## Li6Ca2SnS6 (space group R-3)
r2SCAN results
ρ: 2.54 g/cm^3
formation energy with respect to competing phases: 32 meV atom⁻¹
cohesive energy (E_coh): 3.90 eV atom⁻¹

## Li3Mo2Ir6Ga (space group Immm)
rev-vdW-DF2 results
ρ: 14.67 g/cm^3
formation energy with respect to competing phases: 84 meV atom⁻¹
total DOS at the Fermi energy: 0.197 per eV per atom

## Ca5Mg12Al12 (space group I-43m)
r2SCAN results
ρ: 2.19 g/cm^3
formation energy with respect to competing phases: 36 meV atom⁻¹
cohesive energy (E_coh): 2.71 eV atom⁻¹
total DOS at the Fermi energy: 0.34 per eV per atom

## K3CuO3 (space group P-1)
r2SCAN+U results
ρ: 3.20 g/cm^3
formation energy with respect to competing phases: -2 meV atom⁻¹

## Hf2CrCo20B6 (space group Fm-3m)
r2SCAN results
ρ: 9.35 g/cm^3
cohesive energy (E_coh): 5.31 eV atom⁻¹
total DOS at the Fermi energy: 0.70 per eV per atom

## Mg4Se3S (space group R3m)
r2SCAN+rVV10 results
ρ: 3.03 g/cm^3
formation energy with respect to competing phases: 39 meV atom⁻¹
cohesive energy (E_coh): 3.80 eV atom⁻¹

## Mg2HgCdS4 (space group Pmn2_1)
r2SCAN results
ρ: 4.23 g/cm^3
formation energy with respect to competing phases: 23 meV atom⁻¹
cohesive energy (E_coh): 3.16 eV atom⁻¹

## Cs3K3GaSb3 (space group P6_3/mmc)
HSE06+D3 results
ρ: 4.18 g/cm^3
formation energy with respect to competing phases: 47 meV atom⁻¹

## CaPbSnTe3 (space group I4mm)
r2SCAN+rVV10 results
ρ: 6.31 g/cm^3
formation energy with respect to competing phases: 15 meV atom⁻¹
cohesive energy (E_coh): 3.60 eV atom⁻¹

## Tl3Ti(AsO4)3 (space group P2_13)
r2SCAN results
ρ: 6.29 g/cm^3
formation energy with respect to competing phases: 22 meV atom⁻¹
cohesive energy (E_coh): 4.33 eV atom⁻¹

## AgGeTe3 (space group R3m)
r2SCAN+D4 results
ρ: 7.19 g/cm^3
total DOS at the Fermi energy: 0.527 per eV per atom

## NiCr4Te4 (space group P-43m)
r2SCAN results
ρ: 6.52 g/cm^3
formation energy with respect to competing phases: 103 meV atom⁻¹
cohesive energy (E_coh): 3.32 eV atom⁻¹
total DOS at the Fermi energy: 0.45 per eV per atom